First-principles data

[HSE06] tetragonal V8Ir [I4/mmm], (100) surface, 13.3 Å film: work function = 3.84 eV
[r²SCAN+rVV10] YScSb2 [Pmmn], (001) surface, 8.4 Å film: work function = 3.99 eV
[HSE06] rhombohedral AuCoS2 [R-3m], manganese at the cobalt position (Mn_Co), 1 in 7: calculated widest gap near the Fermi level = 0.442 eV, calculated gap between filled and empty levels = 0.442 eV, net spin moment of the cell = 4 μB, largest spin moment on one atom = 3.866 μB
[PBEsol] orthorhombic Ag3BrI2 [Imm2], (010) surface, 13.5 Å film: calculated band gap = 1.55 eV
[rMS-RPBEl] tetragonal Ti2Ge [I4/mcm]: density of states within about 0.4 eV of the Fermi level = 0.634 states/eV per atom
[HSE12s] monoclinic Ti4W [P2_1/m], (001) surface, 20.7 Å film (remark: doubtful: it includes the strain energy of another functional's geometry): surface energy = 2.25 J/m2
[r2SCAN] Ti3Ge [Cmcm], (001) surface, 9.1 Å film: mean distance to the nearest neighbour = 2.713 Å, distance between the film's outermost nuclei = 7.076 Å, shortest distance between two atoms = 2.705 Å
[r²SCAN+SOC] rhombohedral Y2PtTe [R3m], (11-20) surface, 12.4 Å film (remark: doubtful: it includes the strain energy of another functional's geometry): surface energy = 1.06 J/m2